{"compound": "Sc₆BiO₁₂", "space_group": "R3̄", "system": "neutral native bismuth interstitial (Biᵢ), supercell of 38 atoms", "method": "r2SCAN", "maximum host-atom displacement Δr_max [Å]": 1.528}
{"compound": "Au₇Ag₂", "space_group": "P3̄1m", "system": "cadmium at the gold position (Cd_Au) (next to 6 Ag and 6 Au), 1 out of 21", "method": "PBEsol", "remark": "doubtful", "DOS within ~0.4 eV of E_F [states/eV per atom]": 0.292}
{"compound": "TlHgInBr₃Cl₃", "space_group": "P1", "method": "r2SCAN", "remark": "doubtful: two programs disagree under PBEsol", "conduction-band effective mass [m0]": 1.07}
{"compound": "Au₇Bi", "space_group": "Fm3̄m", "system": "neutral hydrogen interstitial (Hᵢ), supercell of 32 atoms, under gold-rich conditions", "method": "PBEsol", "E_f [eV]": 0.5}
{"compound": "TiAl₂", "space_group": "Pmmn", "system": "neutral vacant titanium site (Va_Ti), supercell of 24 atoms", "method": "LDA", "DOS within ~0.4 eV of E_F [states/eV per atom]": 0.737}
{"compound": "V₃Ru", "space_group": "Fm3̄m", "method": "HISS", "DOS within ~0.2 eV of E_F [states/eV per atom]": 0.473, "Fermi-surface average of v_F [10⁵ m/s]": 5.994}
{"compound": "SrMgZn2F8", "space_group": "Cmmm", "system": "(010) surface, 7.0 Å film", "method": "PBEsol", "ionization energy [eV]": 7.9}
{"compound": "Y4Ga2N", "system": "(001) film, about 15 Å thick (on the ordered crystal's own axes), with Sc for the outermost Y", "method": "HSE06", "E_vac − E_F [eV]": 3.0}